Computed values

Q: What does r2SCAN+rVV10 give for PrNaGeTeS2 [P3m1]?
A: The calculated density is 4.53 g/cm³ and the formation energy with respect to competing phases is 80 meV atom⁻¹.